Computed values

[r²SCAN] amorphous InGaZnO4 of low density (4.75 g/cm³), O atom (bonded to 1 In and 2 Ga; 2.93 Å from the defect) at an O vacancy holding one H (charge +1; as H on metal; the missing O was bonded to 1 In, 2 Ga and 1 Zn; nearest metals Ga at 1.9 Å, Ga at 2.2 Å, In at 2.3 Å, Zn at 2.5 Å and Ga at 3.0 Å) (remark: such values missed their lab check; a learned potential made the glass): ¹⁷O quadrupole coupling constant (C_Q) = 5.80 MHz, electric field gradient asymmetry parameter = 0.09